First-principles data

According to r2SCAN, Y2SiTe [C2/m] has a cell parameter a of 6.031 Å, a b lattice parameter of 6.032 Å, a lattice constant c of 5.994 Å, a volumetric mass density of 5.079 g/cm³, an average nearest-neighbor distance ⟨dNN⟩ of 2.997 Å and an avg. distance from Te to its 6 NNs of 3.010 Å.
At the SevenNet-l3i5 (machine-learned potential) level, cubic Ni2AlSi [Fm-3m] (remark: without LO-TO splitting) shows a highest Γ-point phonon frequency of 328 cm⁻¹.
At the PET-MAD-S 1.6 (machine-learned potential) level, tetragonal Sr2AlTaO6 (strontium aluminum tantalate) [I4/m] shows a Hill shear modulus of 117.2 GPa, a Hill-averaged Young's modulus of 287.8 GPa, a single-crystal elastic constant C11 of 338.4 GPa, a single-crystal elastic constant C12 of 83.80 GPa, a single-crystal elastic constant C13 of 107.1 GPa and a single-crystal elastic constant C33 of 314.4 GPa.
At the HISS level, monoclinic AgNCO [P21/m] (+2% biaxial strain in the (001) plane) shows a calculated energy gap of 5.14 eV.
At the MS1 level, Zn2HfO4 [Pbam] shows a calculated smallest direct gap of 3.054 eV.
At the r2SCAN level, BaCaZn2Ga2 [P-3m1] shows a product of resistivity and electron mean free path along the c direction of 26.36 10⁻¹⁶ Ω m².
According to r2SCAN, orthorhombic Ag4Al3 [Immm] (+2% biaxial strain in the (001) plane) (remark: without LO-TO splitting) has a highest Γ-point phonon frequency of 287 cm⁻¹.
At the PBEsol level, tetragonal Zr2AuGa [I4/mmm] shows a volumetric mass density of 10.04 g/cm³, an average nearest-neighbor distance ⟨dNN⟩ of 2.948 Å, a cell parameter a of 4.278 Å, a lattice constant c of 8.112 Å and a mean bond length between the Ga site and its 12 nearest neighbours of 2.974 Å.
At the HSE06 level, monoclinic Mg3Pt6Co2Ni [C2/m] (remark: doubtful: the cell isn't fully relaxed) shows a calculated energy gap of 0.00 eV.
According to r2SCAN, tetragonal Nb5TaIr2 [P-4m2] has a heat of formation of -0.50 eV per atom.
According to rSCAN, orthorhombic HgMg3S2Se2 [Pmm2] has a mean atomic volume of 25.1 Å³/atom.
At the HSE06 level, orthorhombic Hf2TiCoV4Ge4 [Amm2] (remark: doubtful: the cell and its end members may not have kept one structure) shows an energy relative to the composition-weighted average of HfTiV2Ge2 and HfCoV2Ge2 in their I4mm forms of 26.44 meV per atom.